First-principles data

hexagonal InPdEu [No. 189] by DFT-r2SCAN -> electrons per atom (filled shells, In 5s) 1.1, band centre from the Fermi level (filled shells, In 5s) -5.57 eV, electrons per atom (filled shells, In 5p) 1.9, band centre from the Fermi level (filled shells, In 5p) -2.25 eV
CaZn3Ga2 [C2/m] by DFT-r2SCAN -> electrons per atom (filled shells, Zn 3d) 10, band centre from the Fermi level (filled shells, Zn 3d) -7.62 eV, electrons per atom (filled shells, Ga 4s) 1.5, band centre from the Fermi level (filled shells, Ga 4s) -6.56 eV, electrons per atom (filled shells, Ga 4p) 3.4, band centre from the Fermi level (filled shells, Ga 4p) -2.66 eV
orthorhombic bismuth indate (BiInO₃) [No. 62] by DFT-r2SCAN -> electrons per atom (filled shells, In 5p) 0.7, band centre from the valence band top (filled shells, In 5p) -3.79 eV, electrons per atom (filled shells, O 2p) 5.0, band centre from the valence band top (filled shells, O 2p) -2.56 eV
Bi5Sb7 [Cm] by r²SCAN+rVV10 -> electrons per atom (filled shells, Sb 5p) 3.3, band centre from the Fermi level (filled shells, Sb 5p) -2.94 eV
orthorhombic vanadium dioxide (VO₂) [No. 62] by r²SCAN+U -> electrons per atom (filled shells, V 3d) 2.9, band centre from the valence band top (filled shells, V 3d) -3.52 eV, electrons per atom (filled shells, O 2p) 4.8, band centre from the valence band top (filled shells, O 2p) -3.89 eV
tetragonal SmB₂C₂ [No. 127] by DFT-r2SCAN -> electrons per atom (filled shells, Sm 5d) 1.8, band centre from the Fermi level (filled shells, Sm 5d) -4.35 eV, electrons per atom (filled shells, B 2p) 2.2, electrons per atom (filled shells, C 2p) 3.4, band centre from the Fermi level (filled shells, C 2p) -5.33 eV
monoclinic Cs₅IO₆ [No. 12] by DFT-r2SCAN -> electrons per atom (filled shells, Cs 5p) 5.9, band centre from the valence band top (filled shells, Cs 5p) -8.02 eV, electrons per atom (filled shells, I 5p) 1.5, band centre from the valence band top (filled shells, I 5p) -5.29 eV, electrons per atom (filled shells, O 2p) 5.2, band centre from the valence band top (filled shells, O 2p) -1.59 eV
orthorhombic SnGe₃Te₄ [No. 31] by r²SCAN+rVV10 -> electrons per atom (filled shells, Te 5s) 1.8, band centre from the valence band top (filled shells, Te 5s) -11.55 eV, electrons per atom (filled shells, Te 5p) 4.1, band centre from the valence band top (filled shells, Te 5p) -3.16 eV
tetragonal ReEuBa₂O₆ [No. 87] by DFT-r2SCAN -> electrons per atom (filled shells, Re 5d) 4.1, band centre from the Fermi level (filled shells, Re 5d) -5.75 eV, electrons per atom (filled shells, O 2p) 5.0, band centre from the Fermi level (filled shells, O 2p) -4.53 eV
trigonal PdAgCsF₆ [No. 149] by DFT-r2SCAN -> electrons per atom (filled shells, Cs 5p) 6.0, band centre from the valence band top (filled shells, Cs 5p) -6.04 eV, electrons per atom (filled shells, Ag 4d) 9.9, band centre from the valence band top (filled shells, Ag 4d) -0.59 eV, electrons per atom (filled shells, Pd 4d) 7.6, band centre from the valence band top (filled shells, Pd 4d) -4.19 eV
tetragonal Sn₂PtPdSr [No. 119] by DFT-r2SCAN -> electrons per atom (filled shells, Pd 4d) 9.4, band centre from the Fermi level (filled shells, Pd 4d) -3.18 eV, electrons per atom (filled shells, Pt 5d) 9.2, band centre from the Fermi level (filled shells, Pt 5d) -3.30 eV, electrons per atom (filled shells, Sn 5s) 1.5, band centre from the Fermi level (filled shells, Sn 5s) -7.72 eV
orthorhombic VUO₅ [No. 57] by r²SCAN+U -> electrons per atom (filled shells, U 6d) 1.5, band centre from the valence band top (filled shells, U 6d) -4.13 eV, electrons per atom (filled shells, U 5f) 2.5, band centre from the valence band top (filled shells, U 5f) -1.71 eV, electrons per atom (filled shells, V 3d) 2.8, band centre from the valence band top (filled shells, V 3d) -4.30 eV
orthorhombic Bi₂SnBa₅ [No. 62] by r²SCAN+rVV10 -> electrons per atom (filled shells, Bi 6s) 1.9, band centre from the valence band top (filled shells, Bi 6s) -9.55 eV, electrons per atom (filled shells, Bi 6p) 4.9, band centre from the valence band top (filled shells, Bi 6p) -1.07 eV
tetragonal Zn₅AuPd₄ [No. 123] by DFT-r2SCAN -> electrons per atom (filled shells, Pd 4d) 9.6, band centre from the Fermi level (filled shells, Pd 4d) -3.39 eV, electrons per atom (filled shells, Au 5d) 9.8, band centre from the Fermi level (filled shells, Au 5d) -5.15 eV, electrons per atom (filled shells, Zn 3d) 10, band centre from the Fermi level (filled shells, Zn 3d) -7.61 eV
La6Sb3Te2Se [C2/m] by r²SCAN+rVV10 -> electrons per atom (filled shells, La 5d) 2.1, electrons per atom (filled shells, La 4f) 0.2, band centre from the Fermi level (filled shells, La 4f) -2.05 eV, electrons per atom (filled shells, Sb 5s) 1.5, band centre from the Fermi level (filled shells, Sb 5s) -9.26 eV, electrons per atom (filled shells, Sb 5p) 3.7
rhombohedral PaK₈O₆ [No. 148] by r²SCAN+rVV10 -> electrons per atom (filled shells, O 2p) 5.0, band centre from the Fermi level (filled shells, O 2p) -1.86 eV